{"compound": "Pd3InSnBi", "space_group": "R3", "method": "HSE06 hybrid DFT", "remark": "without LO-TO splitting", "highest optical phonon frequency at Γ [cm-1]": 183}
{"compound": "Sc2MnAgC", "space_group": "P4/mmm", "method": "MACE-MPA-0 (machine-learned potential)", "atomic volume [Å³/atom]": 15.8}
{"compound": "triclinic Zn₂Ag₄Si₂Se₅S₃", "space_group": "P1", "method": "PET-OMAD-S (machine-learned potential)", "modulus of rigidity (Hill average) [GPa]": 18.68, "Hill-averaged Young's modulus [GPa]": 50.76, "ω_max(Γ) of the simulation cell [cm-1]": 485.0, "formation energy referenced to the Pc phases of Ag₂ZnSiS₄ and Ag₂ZnSiSe₄ [meV per atom]": -1.426, "ν_H": 0.358, "polycrystalline longitudinal sound velocity [km s⁻¹]": 4.040}
{"compound": "trigonal TiCu₂P₂", "space_group": "P3̄m1", "system": "on the lattice of Cu2HfP2", "method": "HSE06 hybrid DFT", "N(E) within ~0.2 eV of E_F [states/eV per atom]": 0.118}
{"compound": "rhombohedral BiOsBa₂O₆", "space_group": "R3̄", "system": "-0.75% uniaxial strain along [1-100]", "method": "SOGGA", "remark": "not the ground state", "maximum spin magnetic moment on a single atom [μ_B]": 1.980}
{"compound": "orthorhombic B₄PAsSb₂", "space_group": "Amm2", "system": "-1.5% biaxial strain in the (010) plane", "method": "r2SCAN meta-GGA", "lowest optical-branch frequency at the BZ center (negative for an imaginary mode) [cm-1]": 101.7, "isotropic average of the lattice thermal conductivity tensor at 300 K [W m⁻¹ K⁻¹]": 182.1, "average κ_L at 300 K (isotopically pure) [W m⁻¹ K⁻¹]": 220.5}
{"compound": "monoclinic Al₂InNAs₂", "space_group": "Cm", "method": "r²SCAN+SOC", "formation energy [eV per atom]": -0.53}
{"compound": "tetragonal In₂MgS₄", "space_group": "I4̄2m", "method": "AM05", "effective mass of electrons [m₀]": 0.21}
{"compound": "tetragonal BaPbO3", "space_group": "I4/mcm", "method": "r2SCAN meta-GGA", "formation energy [eV per atom]": -1.92}
{"compound": "hexagonal Zn₃Pd₂Sc₃Si", "space_group": "P6̄2m", "method": "DFT (PBEsol)", "remark": "without LO-TO splitting", "highest optical phonon frequency at Γ [cm-1]": 304}
{"compound": "orthorhombic GaSb", "space_group": "Cmc2₁", "method": "r2SCAN meta-GGA", "atomic volume [Å³/atom]": 28.8}
{"compound": "tetragonal AgPt₅Si", "space_group": "P4/mmm", "method": "HSE06 hybrid DFT", "atomic volume [Å³/atom]": 15.6}
{"compound": "tetragonal Al₂InP₂As", "space_group": "I4̄m2", "system": "-1.5% biaxial strain in the (110) plane", "method": "GFN1-xTB (tight binding)", "strain energy per atom [meV per atom]": 2.878, "⟨σ_∥⟩ (tension positive) [GPa]": -1.379}
{"compound": "trigonal Mo₂ZrS₈", "space_group": "P3̄m1", "method": "rVV10", "formation energy [eV per atom]": -0.65}
{"compound": "monoclinic ordered In₀.₂₅Al₀.₇₅", "space_group": "C2/m", "method": "r2SCAN meta-GGA", "crystallographic density D_x [g cm⁻³]": 4.394, "nearest-neighbor distance averaged over all atoms [Å]": 2.877, "lattice parameter a [Å]": 9.779, "cell parameter along the b axis [Å]": 3.046, "cell parameter along the c axis [Å]": 5.071, "conventional unit-cell parameter β [°]": 101.6}
{"compound": "RbInSe", "space_group": "Cmcm", "method": "r2SCAN meta-GGA", "atomic volume [Å³/atom]": 33.8}
{"compound": "monoclinic AgLuS₂", "space_group": "C2", "method": "r2SCAN meta-GGA", "formation energy [eV per atom]": -1.53}
{"compound": "tetragonal ordered Mg₀.₅Zn₀.₅O", "space_group": "I4₁/amd", "system": "-2.25% biaxial strain in the (001) plane", "method": "GW (G0W0 from r²SCAN)", "calculated energy band gap [eV]": 4.08, "expt.": "Mg0.5Zn0.5O (alloy): band gap 4.5 eV (film)"}
{"compound": "orthorhombic H₅NBr₂", "space_group": "Imm2", "system": "at 4 GPa", "method": "rVV10", "atomic volume [Å³/atom]": 13.3}
{"compound": "cubic RhTa₃", "space_group": "Fm3̄m", "method": "rSCAN", "atomic volume [Å³/atom]": 16.7}
{"compound": "hexagonal LiBrF₂", "space_group": "P6₃/mmc", "method": "DFT (PBEsol)", "remark": "doubtful", "static dielectric constant κ": 36.7}
{"compound": "ZnTi₂N MAX phase", "system": "+1% biaxial strain in the (0001) plane", "method": "DFT (PBEsol)", "N(E) within ~0.2 eV of E_F [states/eV per atom]": 0.489, "strain energy per atom [meV per atom]": 2.496, "⟨σ_∥⟩ (tension positive) [GPa]": 3.379}
{"compound": "AuBiOTe", "space_group": "Cmme", "system": "at 1.5 GPa", "method": "mTASK", "calculated direct band gap [eV]": 0.656}
{"compound": "tetragonal In₄CuNi₂", "space_group": "I4/mmm", "method": "DFT (PBEsol)", "atomic volume [Å³/atom]": 17.1}